DFT results

At the r2SCAN meta-GGA level, Rh_{C} in AlTa2C (P63/mmc, #194) shows a local magnetic moment on Rh of 0 Bohr magnetons, a relaxation volume of 9.7 Å3, a closest Rh-C contact of 2.16 angstrom, a closest Rh-Ta contact of 2.57 angstrom and a closest Rh-Al contact of 2.75 angstrom.